Calculations on nickel metasilicate (space group R-3, #148) (-0.75% uniaxial strain along [0001]) with TASK yield a net moment of 0.40 μB per atom.

With WC, we obtain for Fe4HfRu (space group F-43m, #216) a net moment of 1.71 μB per atom.

With optB86b-vdW+SOC, we obtain for GeMn2Pt (space group P4/mmm, #123) (-2.4% uniaxial strain along [100]) a net moment of 1.51 μB per atom.

Calculations on NaMoCl6 (space group R-3) (+1% uniaxial strain along [0001]) with LDA yield a net moment of 0.13 μB per atom.

Calculations on Al2Co3Cu (space group P4mm, #99) (+3% biaxial strain in the (001) plane) with optB88-vdW yield a net moment of 0.41 μB per atom.

With PBEsol+SOC, we obtain for AsFe4Sb (space group Imma, #74) a net moment of 1.36 μB per atom.

Calculations on CCrFe2Sn (space group P4/mmm, #123) (-1.5% uniaxial strain along [001]) with r²SCAN yield a net moment of 1.26 μB per atom.

Calculations on MnSn4 (space group Fmmm, #69) with HSE12s yield a net moment of 0.00 μB per atom.

With MS-PBEl, we obtain for CoP2RhY (space group I-4m2, #119) (on the lattice of CaRhCoP2) a net moment of 0.27 μB per atom.

With r²SCAN, we obtain for NiPt2 (space group I4/mmm) a net moment of 0.58 μB per atom.

Calculations on Co5Al3 (space group Im-3m) with r2SCAN+rVV10 yield a net moment of 0.75 μB per atom.

With r2SCAN50, we obtain for GdO2Sc (space group R-3m, #166) (at 8 GPa) a net moment of 1.75 μB per atom.